Calculated properties

Sb4Se3 [R-3m] by r²SCAN+rVV10 → C11 91.3 GPa, C12 27.5 GPa, C13 25.8 GPa, C33 31.8 GPa, C44 25.4 GPa, C14 14.4 GPa
CoS [P4/nmm] by DFT-HSE06 → highest Co on-site moment magnitude within atom-centered spheres 0.72 μB